## bare Cu(100), ordered monolayer of the alkyne C10H18 (R-C≡CH → RCC* + ½ H2, R = octyl), 3.94 molecules per nm², 1 per cell
rev-vdW-DF2 results
remark: this kind of calculation missed its lab check; such changes were mostly too negative
work function difference (coated minus uncoated): -1.55 eV